Simulation summary

compound; space group; method; result
InBiF8; P6222, #180; r2SCAN+rVV10; "splitting between the top two valence bands at the VBM 0.11 eV; minimum energy separation to the next conduction band for states near the CBM 0.64 eV; closest approach in energy of the top valence band to the next lower band around the VBM 0.00 eV; abs(E_c↑ − E_c↓) 0.00 eV; depth of the highest opposite-spin valence state below the valence band maximum 0.00 eV"
Bi2Pt5MgCs; Amm2, #38; r2SCAN+rVV10; formation energy from the elements -0.4 eV per atom